## Ba2Pd4ZnIn3 [C222, #21]
r2SCAN results
density of states within about 0.4 eV of the Fermi level: 0.494 states/eV per atom